Simulation summary

| compound | space group | functional | enthalpy of mixing ΔH_mix from the F-43m end members BSb and BP [meV atom⁻¹] |
|---|---|---|---|
| B2SbP | P-4m2, #115 | LDA | 130.2 |